Computed values

crystal & space group & case & functional & result \\
\hline
Fe-Pt compound Fe$_2$Pt$_5$ & C2/c & - & r2SCAN & rigidity modulus 67.7 GPa; modulus of elasticity in tension 185 GPa; Poisson's ratio (μ) 0.37; density ρ 17.6 g/cm^3; B 231 GPa; universal anisotropic index 0.66 \\
Sn5SbSe7 & Cmcm & - & r2SCAN+rVV10 & density of states at the Fermi level 0.36 per eV per atom \\
YLaTeO$_6$ & P$\bar{3}$1c & - & r2SCAN & electron effective mass 1.60 m0 \\
La-Co-Ni-Pt compound La$_8$CoNiPt$_2$ & P2/m & - & r2SCAN & calculated energy gap including spin-orbit interaction 0.00 eV \\
K2CuInCl6 & Fm-3m & - & r2SCAN+rVV10 & mean atomic volume 24.7 Å³ per atom \\
Ca4Au & Fdd2 & - & r2SCAN & Ca–Au nearest-neighbor distance 2.89 Å \\
cesium potassium sodium hydride (CsKNaH$_3$) & P2$_1$/m & - & r2SCAN & calculated minimum direct band gap 3.48 eV \\
CaCu$_3$P$_4$O$_{14}$ & P2$_1$/c & - & r2SCAN shifted to the HSE06 gap & refractive index n along [010] at λ = 589 nm 1.69; refractive index nearly perpendicular to (100) at a wavelength of 589 nm 1.74; n (λ = 589 nm, E at 3° to c) 1.75 \\
Sr-Pd-Al compound Sr$_4$Pd$_4$Al & P4$_2$/n & - & r2SCAN & modulus of the palladium nuclear quadrupole coupling e²Qq/h 107 MHz; highest nuclear quadrupole resonance frequency of palladium 29.9 MHz; aluminum electric field gradient (V$_{zz}$) 2.52 ×10²¹ V/m²; η of the EFG at Al 0.00; modulus of the aluminum nuclear quadrupole coupling e²Qq/h 8.92 MHz; highest nuclear quadrupole resonance frequency of aluminum 2.68 MHz \\
Ba-Pd-Ga compound Ba$_2$PdGa$_{10}$ & I4/mmm & - & r2SCAN & rigidity modulus 30.3 GPa; modulus of elasticity in tension 78.0 GPa; Poisson's ratio (μ) 0.29; density ρ 6.56 g/cm^3; B 61.6 GPa; universal anisotropic index 0.06 \\
Ca-Ni-Cu-Sn compound Ca$_2$NiCuSn$_4$ & Amm2 & - & r2SCAN & heat of formation -0.44 eV/atom \\
Dy2Au2Sn & P42/mnm & - & r2SCAN & elastic stiffness C11 135 GPa; elastic stiffness C12 80.6 GPa; elastic stiffness C13 64.9 GPa; elastic stiffness C33 109 GPa; elastic stiffness C44 47.8 GPa; elastic stiffness C66 44.5 GPa \\
cesium nickel uranium telluride (CsNiUTe$_3$) & Cmcm & - & r2SCAN+rVV10 & absolute local spin moment on Ni including SOC 0.82 μB; absolute local spin moment on U including SOC 2.01 μB \\
Fe-Ni-Pd compound FeNi$_3$Pd$_4$ & C2/m & - & r2SCAN & mean atomic volume 13.1 Å³ per atom \\
CH4O7P2Pu & P-1 & - & r2SCAN+rVV10 & bulk modulus 59 GPa \\
Cu2SnS3 & Imm2 & - & r2SCAN & Cu 3d orbital occupancy per atom 9.7; E$_F$-referenced center of mass of the occupied Cu 3d partial DOS -2.29 eV; Sn 5s orbital occupancy per atom 1.3; E$_F$-referenced center of mass of the occupied Sn 5s partial DOS -9.13 eV; Sn 5p orbital occupancy per atom 1.9; S 3p orbital occupancy per atom 4.8 \\
Co-Au-Sn compound Co$_2$AuSn$_4$ & R$\bar{3}$m & tin-119 Mössbauer spectra & r2SCAN & site-averaged isomer shift δ$_{IS}$ (CaSnO$_3$ or SnO$_2$ reference) 1.82 mm/s \\
rubidium neptunium fluoride (Rb$_4$NpF$_{10}$) & I4/m & - & r2SCAN+U & net magnetic moment μ 0.07 Bohr magnetons per atom \\
C$_{14}$H$_{14}$BrNO & P$\bar{1}$ & - & r2SCAN+rVV10 shifted to the HSE06 gap & refractive index at 589 nm in a direction 34° from the a axis 1.61; n (λ = 589 nm, E at 24° to c) 2.06; refractive index for 589 nm light polarised at an angle of 39° to the b-axis 2.55 \\
Mo$_2$NCl$_8$ & P2/c & - & r2SCAN+U+rVV10 & pressure derivative of the band gap -75.4 meV/GPa; calculated volume deformation potential of the band gap a$_V$ 0.86 eV; calculated volume deformation potential of the minimum direct band gap 0.86 eV; fractional change in magnetic moment per fractional change in volume -0.10; B 11.4 GPa \\
Cs2CaSn2S4 & C2/m & - & r2SCAN+rVV10 & E$_{hull}$ 26 meV per atom; cohesive energy E$_c$ 3.86 eV/atom; density ρ 4.05 g/cm^3; ΔH$_f$ (incl. SOC) -1.302 eV/atom \\
Y-Ag-Zn-Al compound Y$_2$Ag$_3$ZnAl$_4$ & P$\bar{4}$m2 & - & r2SCAN & intraband plasma frequency 5.31 eV; √⟨v_F²⟩ 7.24 ×10⁵ m/s; resistivity–mean free path product (ρλ) 13.4 ×10⁻¹⁶ Ω m²; lowest free-carrier plasma energy 4.85 eV; largest principal value of ω$_p$ 5.52 eV; resistivity–mean free path product along the best axis 12.3 ×10⁻¹⁶ Ω m² \\
modified-fluorite ruthenium oxide & - & - & HSE06 & max abs(m) in Ru atomic spheres 1.07 μB \\
GaSn4 & C2/m & - & r2SCAN & reflectance at 450 nm 86 %; reflectance at 550 nm 87 %; reflectance at 633 nm 87 %; reflectance at 650 nm 87 % \\